formula, system, theory, remark, result
gas-phase dissociation SnCl3(OiPr)⁺ → SnCl3⁺ + OiPr, -, ωB97M-V//ωB97X-D3(BJ), not checked against measurements; the ion is at best metastable, 0 K dissociation energy 2.19 eV
a 3-layer stack of InSe in AbbA CaaC AbbA stacking, "sites lettered from the bottom, anions in capitals, in an applied vertical field D/ε0, positive upward, atoms held fixed", r2SCAN+rVV10, not checked against measurements, area-normalized OOP electronic polarizability over ε_0 (slope of the potential step ΔV vs. applied field) 21.62 angstrom